We ran r2SCAN+rVV10 on the reaction GaCl3(g) → GaCl2* + Cl* (dissociative adsorption) at the two atoms of one dimer (bare As and bare As) on clean AlAs(001) with a c(4×4)β surface reconstruction (site on the central dimer of its block, 1.28 nm² cell) and found that its post-reaction bond distance R(Ga-As) of the newly formed bond is 2.55 Å and its post-reaction bond distance R(Cl-As) of the newly formed bond is 2.18 Å.